First-principles data

Cs2 F6 In1 Tl1 in Fm-3m / r²SCAN / V/N: 21.1 Å³ per atom
Cu3 La1 Pd2 in P6/mmm / r²SCAN / plasma frequency: 3.46 eV / vF,rms: 5.77 ×10⁵ m/s / ρ0 × λ: 25.8 ×10⁻¹⁶ Ω m² / minimum plasma energy ħω_p: 3.29 eV / Drude plasma energy (maximum over directions): 3.79 eV / best-axis ρλ: 23.2 ×10⁻¹⁶ Ω m²
La1 Li1 S3 Sr1 in Pnma / r²SCAN / Sr quadrupolar coupling constant CQ (absolute value): 10.9 MHz / maximum strontium nuclear quadrupole resonance (NQR) frequency: 1.81 MHz / electric field gradient (EFG) Vzz at lanthanum nuclei: -4.11 ×10²¹ V/m² / electric field gradient asymmetry η at the lanthanum nucleus: 0.50 / La quadrupolar coupling constant CQ (absolute value): 20.5 MHz / maximum lanthanum nuclear quadrupole resonance (NQR) frequency: 4.27 MHz
Al2 Nb1 Zn1 in P4/mmm / r²SCAN / CIE L*: 71 / CIELAB red-green coordinate a*: 6 / CIELAB b* (+ yellow, − blue): -1 / C* (CIELAB color): 6